Computed values

Formula & System & Theory & Remark & Mean d(M–OH) for surface OH bonded to 1 cation [Å] & Average Bader charge on surface OH species coordinated to 1 metal atom [e] \\
\hline
unsupported 6-cation-layer HfO₂ (100) slab cleaved from the centrosymmetric orthorhombic Pbcn phase & indexed on a 4.9 × 5.7 × 5.2 Å cell, with 1 × (O replaced by NH) on each face per 30 Å² cell & r2SCAN+rVV10 & not checked against measurements & 1.97 & -0.66 \\